Computed values

Task: estimate the HSE06 ΔSCF on r2SCAN+rVV10 geometries result for a surface In atom (bonded to 3 P, and to O of the adsorbate; 0.5 Å below the adsorbate-free surface's top heavy atom) beside intact adsorbed RuO4 on clean (110)-oriented InP surface (adsorbate coverage of 0.68 per nm²) (remark: its lab check passed, but had no case like this; partly dissociated, with a bond stretched by over 18%; at best metastable, as a reacted form is lower).
Answer: In 3d5/2 core-level shift with respect to the substrate line 0.29 eV

Q: What does r2SCAN-D4/SMD//B3LYP-D4 give for the reaction in water in which H2O2, acting with HF, oxidizes the Si–Ge bond of Si(OH)3-GeH3 (a molecular model of SiGe) (multi-step oxidation pathway, 3 extra explicit waters, 1 mol L⁻¹ pre-associated etchant) (remark: this method missed its lab check)?
A: The reactant-complex free energy at 25 °C, referenced to the free reactants is 5.7 kJ mol⁻¹, the ΔG(INT) vs. separated reactants (adduct, 25 °C) is 50.5 kJ mol⁻¹, the Gibbs energy of the second transition state relative to the separated reactants, Ge-O forms, Si-Ge breaks, O-O breaks and 3 H transfers, 25 °C is 48.7 kJ mol⁻¹ and the Gibbs free energy of the product complex relative to the separated reactants at 25 °C is -475.5 kJ mol⁻¹.

Q: What does harmonic transition-state theory on rev-vdW-DF2 give for the reaction TaCp(CO)4* → Ta(cyclo[CCHCHCHCH])(CO)4* + H* on N-terminated ε-TaN(10-11) (remark: this method missed its lab check on barriers; a lower path, on which other bonds change too, may exist)?
A: The log10 of the forward rate constant in s⁻¹ at 200 °C is 7.4, the log10 of the forward rate constant in s⁻¹ at 300 °C is 8.5, the log10 of the forward rate constant in s⁻¹ at 400 °C is 9.2 and the common logarithm of the reaction probability per molecule striking the surface from the gas at 300 °C is 0.0.

Q: What does ωB97X-D3(BJ) give for the gas-phase reaction Ru(EtCp)(dmpd) + Si(NH2)4 → Ru(EtCp)(NH2) + Si(NH2)3(CH(C(CH2)(CH3))2) (second reactant: a molecular model of an amino group; surface modeled: silicon nitride; dmpd: 2,4-dimethylpentadienyl) (remark: another of the model's groups binds in the highest saddle, which may lie too low)?
A: The ΔSTS (298 K, 1 bar, singlet, step 2 of 2, vs. separated reactants) is -199.0 J/(mol K) and the ZPE(TS) − ΣZPE(separated reactants) for step 2 of 2 on the singlet path is 8.0 kJ mol⁻¹.